Calculated properties

1. saturated AlN(10-10) with one Al–NH<sub>2</sub> bond per topmost Al and one N–H bond per topmost N, band of the antisymmetric N-H stretch of NH2 bonded to Al and Hf (one mode per cell) at the reacting site before the step N-H* + N-Hf(NH2)3* → (N)2Hf(NH2)2* + NH3 (earlier: HfCl4 binds at N-H and loses Cl as HCl, then NH3 replaces the grafted group's Cl with NH2, releasing HCl (three times)), 0.9 nm² surface cell: PBEsol (remark: another conformer than in r2SCAN+rVV10) harmonic wavenumber 3408 cm-1
2. IrSi (Pnma), palladium-for-iridium substitution, chemical-potential range limited by precipitation of the pure elements or by vacancies forming spontaneously, without other compounds as competing phases: optB86b-vdW on r2SCAN geometries (remark: not checked against measurements) solution energy (Ir-rich, Pd from bulk Pd) -0.14 eV, solution energy (Si-rich, Pd from bulk Pd) -1.44 eV
3. β-Si<sub>3</sub>N<sub>4</sub>, pair made of a hafnium-for-silicon substitution and an oxygen-for-nitrogen substitution, charge -3, on the N site with 3 Si at 1.73 to 1.74 Å, atom: O with 1 Si at 1.65 Å and 1 Hf at 1.99 Å, part of the defect: HSE06 ΔSCF on r2SCAN geometries (remark: such values missed their lab check) core-level O 1s binding-energy shift (relative to O on N's site at charge +1) -6.01 eV
4. β-Ga<sub>2</sub>O<sub>3</sub> (C2/m), pair made of a carbon-for-oxygen substitution and an oxygen monovacancy, 3-fold Ga-coordinated O site (mean distance 1.91 Å) and 4-fold Ga-coordinated O site (mean distance 2.01 Å), total magnetic moment 0 μB for q = 0 and 1 μB for q = -1: DD-r2SCAN (remark: one charge is never the lowest (negative U); one vibration describes it poorly; the host also self-traps holes; such values missed their lab check) emission width at 0 K (hole capture at charge -1) 0.46 eV
5. O-site Cl in amorphous In-Ga mixed oxide ([In]:[Ga] = 1:5), O site, originally CN = 3 with r(O–Ga) = 1.84, 1.84, 1.92 Å: r²SCAN (remark: a learned potential made the glass; not checked against measurements; one site in one model; includes a lasting rearrangement of the glass) Fermi level, counted upwards from the conduction band minimum, at which the ion takes two electrons and parts into a neutral O vacancy and a distant ion (charge +1) 0.57 eV
6. reaction ReF<sub>6</sub>(g) + Si<sub>2</sub>Cl<sub>6</sub>(g) → Re(SiCl<sub>3</sub>)F<sub>5</sub>(g) + SiCl<sub>3</sub>F(g): ωB97M-V//ωB97X-D3(BJ) (remark: not checked against measurements; strong spin-orbit coupling is left out) activation enthalpy at 298 K (from separated reactants, doublet path) 228.9 kJ/mol
7. the gas-phase reaction MoCl5 + Si(CH3)(OSiH3)3 → Mo(CH3)Cl4 + SiCl(OSiH3)3, second reactant: a molecular model of a methyl; surface modeled: a low-k organosilicate: ωB97M-V//ωB97X-D3(BJ) (remark: not checked against measurements) Gibbs energy of reaction at 100 °C and 1 bar -24.7 kJ/mol, Gibbs energy of reaction at 200 °C and 1 bar -25.8 kJ/mol, Gibbs energy of reaction at 300 °C and 1 bar -26.8 kJ/mol, Gibbs energy of reaction at 400 °C and 1 bar -27.7 kJ/mol
8. rutile SnO<sub>2</sub>, rhodium-for-tin substitution, lowest-energy configuration for each charge state: HSE06 (remark: the supercell may bias an open shell's anisotropy; not checked against measurements) change in formation energy at a hydrostatic volume change of -1.5% (charge +1, Fermi level at the valence band top) -117 meV, change in formation energy at a hydrostatic volume change of +1.5% (charge +1, Fermi level at the valence band top) 109 meV, change in formation energy at -2% biaxial strain in the (001) plane (charge +1, Fermi level at the valence band top) -236 meV, change in formation energy at +2% biaxial strain in the (001) plane (charge +1, Fermi level at the valence band top) 171 meV, change in formation energy at -1% strain under uniaxial stress along [100] (charge +1, Fermi level at the valence band top) -24 meV, change in formation energy at +1% strain under uniaxial stress along [100] (charge +1, Fermi level at the valence band top) 19 meV
9. reaction WF<sub>5</sub>(SH)(g) + e⁻ → WF<sub>5</sub>(g) + SH⁻(g): CCSD(T)//ωB97X-D3(BJ) (remark: not checked against measurements; some of this molecule's thresholds have a large triples correction) thermochemical threshold energy at 0 K 0.08 eV
10. B3 AlAs, arsenic monovacancy, μ<sub>tot</sub>(q = +3) = 0 μB, μ<sub>tot</sub>(q = +2) = 1 μB: HISS (remark: one charge is never the lowest (negative U); this method missed its lab check) transition level above valence band (+3/+2) 0.67 eV, transition level below conduction band (+3/+2) 1.71 eV
11. bare molybdenum (110) substrate, band of the symmetric N-C stretch of CH3 bonded to N (one mode per cell) at the reacting site before the step NMe2* + H* → HNMe2 (earlier: HNMe2 dissociates at a bond to H), 1.1 nm² surface cell: PBEsol (remark: such values missed their lab check in r2SCAN+rVV10) harmonic wavenumber 915 cm-1
12. near-interface oxygen interstitial in SiO<sub>2</sub>/4H-SiC(11-20), located 3.5 Å inside the amorphous SiO<sub>2</sub> layer from interface 1, coordinated by 1 O + 1 Si at charge +1 and by 2 Si at charge -2: r²SCAN (remark: one site in one model; the defect moves or rebonds away from this site; not converged with the cell's size; the same calculation in HSE06 missed its lab check) effective correlation energy U (charge 0) 2.56 eV
13. amorphous sp²-bonded BN, reaction B-N + HCl → B-Cl + H-N of one molecule with one B-N bond, at one 1.44 Å bond picked as typical, with the attacked B bonded to 3 N, and the leaving N to 3 B at angles of 110° and 119° to the bond: r2SCAN+rVV10 (remark: not checked against measurements; the glass is a bond-switching model) energy of the molecule beside the bond before it reacts (relative to the free gas and the empty glass) 0.28 eV
14. adsorbate-free Ni(111) surface, ordered monolayer of the carboxylic acid C13H26O2 (R-COOH → RCOO* + ½ H2, R = dodecyl), 3.85 molecules/nm², 1 per cell: BEEF-vdW on rev-vdW-DF2 geometries (remark: not checked against measurements) reaction energy per molecule (from the uncoated surface and the gas, negative if favourable) -1.37 eV, work function of the uncoated surface 5.28 eV
15. ordered AlSb<sub>0.125</sub>As<sub>0.875</sub> (F-43m), hydrogen-for-antimony substitution, alloy with ordered site occupancies: r2SCAN with HSE06 band edges highest stable charge 2 e, lowest stable charge 0.00 e
16. a shorted capacitor of wurtzite Al0.67Sc0.33N (0001) between Rh-ended RhAl(001) electrodes, 8 cation planes thick, ordered alloy with zigzag chains of the rarer cation, CsCl-type RhAl strained to fit the film, abrupt single-domain model, polarized from bottom to top, with one N moved from the film's outermost layer into the electrode at the bottom interface, one per 83 Å², neutral cell: r2SCAN+rVV10 (remark: not checked against measurements; the electrode is strained by up to 5.3%) energy to move that N into the electrode 3.79 eV, number of electrons that the defect gives the bottom electrode's own atoms (Bader) -0.54, number of electrons that the defect gives the top electrode's own atoms (Bader) -0.05, Bader charge of the moved N -1.94 e, depth of the moved N past the electrode's first metal plane 1.37 Å